Calculations on a polar o-phase (Pca21) ZrO$_2$ (001) film with 8 layers of metal ions and vacuum on both sides (polar axis c, with 2 H2O taken up on each face per 27 Å² cell, faces named by its polarization as cut) with r2SCAN+rVV10 (remark: not checked against measurements; the film left that phase as it relaxed, and what it became depends on the search) yield a slab energy in excess of the bulk crystal and free H$_2$O at 0 K, divided by the total area of both surfaces of -0.128 J/m2 and an E$_{form}$ from bulk monoclinic P21/c and free molecular H$_2$O at 0 K of 8.1 meV per cation.
Calculations on a free-standing (001) film of 2 cation layers cut from polar orthorhombic (Pca21) HfO2 (polar axis c, with 2 H2O taken up on each face per 26 Å² cell) with r2SCAN on r2SCAN+rVV10 geometries (remark: not checked against measurements; includes the effect of the field from its faces' net charge; it may have no barrier to the lower form; only metastable) yield a slab energy in excess of the bulk crystal and free H$_2$O at 0 K, divided by the total area of both surfaces of -0.083 J/m2 and an E$_{form}$ from bulk monoclinic P21/c and free molecular H$_2$O at 0 K of -6.4 meV per cation.